DFT results

Calculations on Ba₆PtAu [#163] with r²SCAN yield a bulk modulus (K) of 13.6 GPa.
Calculations on HoZrSb [#139] with r²SCAN+rVV10 yield a bulk modulus (K) of 85.5 GPa.
Calculations on AlAsS₃ [#12] with r²SCAN+rVV10 yield a bulk modulus (K) of 20.2 GPa.
Calculations on TlPaTiO₅ [#15] with r²SCAN yield a bulk modulus (K) of 73.7 GPa.
With r²SCAN, we obtain for ScNbO₄ [#15] a bulk modulus (K) of 157 GPa.
With r²SCAN, we obtain for pyrochlore Cd₂Nb₂O₇ a bulk modulus (K) of 166 GPa.
Calculations on Aurivillius-phase SrBi₄Ti₄O₁₅ [#36] with r²SCAN yield a bulk modulus (K) of 86.9 GPa.
Calculations on BaTa2Se6 [P-31m] with r²SCAN+rVV10 yield a bulk modulus (K) of 33.2 GPa.
With r²SCAN, we obtain for YZrRu₆B₄ [#47] a bulk modulus (K) of 250 GPa.
Calculations on Sc₄HfAu₅ [#123] with r²SCAN yield a bulk modulus (K) of 121 GPa.
Calculations on BaTiO₃ [#194] with r²SCAN yield a bulk modulus (K) of 133 GPa. Experimentally, BaTiO3 (tetragonal, P4mm) has a bulk modulus of 168 GPa (single crystal, 298 K, Reuss value from single-crystal elastic constants).
Calculations on Ca₂AlO₃F [#129] with r²SCAN yield a bulk modulus (K) of 134 GPa.
Calculations on BaAg₂GeTeS₃ [#1] with r²SCAN+rVV10 yield a bulk modulus (K) of 31.9 GPa.
Calculations on AgBSe₂ [#9] with r²SCAN yield a bulk modulus (K) of 14.5 GPa.
Calculations on BaSb2P [C2/m] with r²SCAN+rVV10 yield a bulk modulus (K) of 36.5 GPa.
Calculations on SrCaGe [#189] with r²SCAN yield a bulk modulus (K) of 36.3 GPa.
Calculations on LaY2Ag3 [P4/mmm] with r²SCAN yield a bulk modulus (K) of 65.1 GPa.
Calculations on PON [#1] with r²SCAN yield a bulk modulus (K) of 52.9 GPa. Experiment gives PON (cristobalite-type, I-42d) a bulk modulus of 80 GPa (298 K, rough Birch-Murnaghan fit to all P-V data, including above the 12-20 GPa transition, synchrotron X-ray diffraction compression).
Calculations on cubic langbeinite Rb₂Cd₂(SO₄)₃ with r²SCAN yield a bulk modulus (K) of 37.9 GPa.
Calculations on ZrAs₂Te [#6] with r²SCAN+rVV10 yield a bulk modulus (K) of 30.0 GPa.
Calculations on WN₂ [#227] with r²SCAN yield a bulk modulus (K) of 131 GPa.
With r²SCAN, we obtain for SmCd₂ [#191] a bulk modulus (K) of 52.6 GPa.
With r²SCAN, we obtain for Sc₂AgGa₃ [#25] a bulk modulus (K) of 89.2 GPa.
Calculations on HfNbRu2 [Fm-3m] with r²SCAN yield a bulk modulus (K) of 220 GPa.